Calculated properties

Task: estimate the GW (G₀W₀@r2SCAN) result for Bi2S6O21 in P-1.
Answer: calculated band-gap energy 7.37 eV

Q: What does HSE06 give for Na4FeAl3O8 in No. 1?
A: The calculated band-gap energy is 4.88 eV.

Q: What does r²SCAN give for Li2BeCl4 in No. 62?
A: The calculated band-gap energy is 7.21 eV.

Task: estimate the r²SCAN result for Pr2IrB10 in Pbam (remark: 4f levels left out).
Answer: calculated band-gap energy 0.00 eV

Q: What does HSE06 give for wolframite-type scandium tantalate?
A: The calculated band-gap energy is 5.83 eV.

Task: estimate the HSE06 result for YSc5N6 in No. 12.
Answer: calculated band-gap energy 0.95 eV

Task: estimate the HSE06 result for ZnTiF6 in Fm-3m.
Answer: calculated band-gap energy 6.67 eV

Q: What does r2SCAN+U give for CoSnF6 in No. 148?
A: The calculated band-gap energy is 3.33 eV.